First-principles data

When a surface O atom (bonded to H and Si, and to Al of the adsorbate; level with the adsorbate-free surface's top heavy atom) beside intact adsorbed AlHMe2 on α-cristobalite SiO2(101) surface with 4.9 single silanol groups per nm² (coverage 0.61 per nm²) is calculated with PBEsol ΔSCF on r2SCAN+rVV10 geometries (remark: its lab check passed, but had no case like this), the O 1s core-electron binding energy (CEBE) from the adsorbate-free substrate's vacuum level on a scale anchored to one measured line is 539.79 eV and the ΔEB(O 1s) relative to the substrate line is 1.85 eV.